DFT results

5-layer stack of WSe2 in AbA BcB AbA BcB CbC stacking, site order: bottom to top, uppercase = anion; HSE06 on r²SCAN+rVV10 geometries (remark: not checked against measurements); CBM at 0.53 of Γ→K vs. vacuum (top surface) -3.619 eV; contribution of layer 1 from the bottom to the conduction band minimum 8 %; contribution of layer 2 from the bottom to the conduction band minimum 20 %; contribution of layer 3 from the bottom to the conduction band minimum 36 %; contribution of layer 4 from the bottom to the conduction band minimum 25 %; contribution of layer 5 from the bottom to the conduction band minimum 10 %
5-layer stack of BN in Ab Bc Ca Bc Ca stacking, site order: bottom to top, uppercase = anion; r²SCAN+rVV10 (remark: not checked against measurements); conduction band edge at M with respect to the vacuum level above the slab -1.086 eV; contribution of layer 1 from the bottom to the conduction band minimum 7 %; contribution of layer 2 from the bottom to the conduction band minimum 22 %; contribution of layer 3 from the bottom to the conduction band minimum 50 %; contribution of layer 4 from the bottom to the conduction band minimum 17 %; contribution of layer 5 from the bottom to the conduction band minimum 5 %
5-layer stack of MoS2 in AbA BcB CaC AbA CaC stacking, site order: bottom to top, uppercase = anion; HSE06 on r²SCAN+rVV10 geometries (remark: not checked against measurements); CB edge position (K point) vs. top vacuum level -4.317 eV; contribution of layer 1 from the bottom to the conduction band minimum 100 %; contribution of layer 2 from the bottom to the conduction band minimum 0.00 %; contribution of layer 3 from the bottom to the conduction band minimum 0.00 %; contribution of layer 4 from the bottom to the conduction band minimum 0.00 %; contribution of layer 5 from the bottom to the conduction band minimum 0.00 %
5-layer stack of WS2 in AbA BcB CbC BcB CbC stacking, site order: bottom to top, uppercase = anion; rev-vdW-DF2 with spin-orbit coupling (remark: not checked against measurements); CBM at 0.53 of Γ→K vs. vacuum (top surface) -4.375 eV; contribution of layer 1 from the bottom to the conduction band minimum 24 %; contribution of layer 2 from the bottom to the conduction band minimum 33 %; contribution of layer 3 from the bottom to the conduction band minimum 17 %; contribution of layer 4 from the bottom to the conduction band minimum 22 %; contribution of layer 5 from the bottom to the conduction band minimum 4 %
5-layer stack of H-MoTe2 in AbA BcB AbA BcB AbA stacking, site order: bottom to top, uppercase = anion; rev-vdW-DF2 with spin-orbit coupling (remark: not checked against measurements); CBM at 0.63 of Γ→K vs. vacuum (top surface) -4.115 eV; contribution of layer 1 from the bottom to the conduction band minimum 10 %; contribution of layer 2 from the bottom to the conduction band minimum 22 %; contribution of layer 3 from the bottom to the conduction band minimum 37 %; contribution of layer 4 from the bottom to the conduction band minimum 22 %; contribution of layer 5 from the bottom to the conduction band minimum 10 %
5-layer MoSe₂ with AbA BcB CaC AbA BcB stacking, site order: bottom to top, uppercase = anion; HSE06 on r²SCAN+rVV10 geometries (remark: not checked against measurements); CBM at 0.56 of Γ→K vs. vacuum (top surface) -4.022 eV; contribution of layer 1 from the bottom to the conduction band minimum 24 %; contribution of layer 2 from the bottom to the conduction band minimum 39 %; contribution of layer 3 from the bottom to the conduction band minimum 26 %; contribution of layer 4 from the bottom to the conduction band minimum 10 %; contribution of layer 5 from the bottom to the conduction band minimum 2 %
a 5-layer stack of GaS in AbbA BccB AbbA BccB AbbA stacking, sites lettered from the bottom, anions in capitals; HSE06 on r²SCAN+rVV10 geometries (remark: not checked against measurements); conduction band edge at M with respect to the vacuum level above the slab -3.700 eV; contribution of layer 1 from the bottom to the conduction band minimum 2 %; contribution of layer 2 from the bottom to the conduction band minimum 27 %; contribution of layer 3 from the bottom to the conduction band minimum 42 %; contribution of layer 4 from the bottom to the conduction band minimum 27 %; contribution of layer 5 from the bottom to the conduction band minimum 2 %
5-layer stack of GaSe in AbbA BccB AbbA BccB AbbA stacking, site order: bottom to top, uppercase = anion; r²SCAN+rVV10 (remark: not checked against measurements); E_CBM(Γ) − E_vac (top side) -3.795 eV; contribution of layer 1 from the bottom to the conduction band minimum 13 %; contribution of layer 2 from the bottom to the conduction band minimum 23 %; contribution of layer 3 from the bottom to the conduction band minimum 27 %; contribution of layer 4 from the bottom to the conduction band minimum 23 %; contribution of layer 5 from the bottom to the conduction band minimum 13 %